* amorphous SiO2 with 4.1 OH per nm², band of the antisymmetric Si-O stretch of O bonded to C and Si (mixed with the O-C stretch of CH3 bonded to O; one mode per cell) at the reacting site after the step O-H* + Si(nPr)(OMe)3 → O-Si(OMe)3* + C3H8, 1.5 nm² cell: rev-vdW-DF2 (remark: one small patch, and a learned potential made the glass; the product may have lower forms) average length of the stretching bonds 1.628 Å